Simulation summary

We ran r²SCAN on Sc2W3O12 (Pbcn) and found that its single-crystal elastic constant C44 is 35.1 GPa, its single-crystal elastic constant C55 is 18.2 GPa and its single-crystal elastic constant C66 is 17.8 GPa.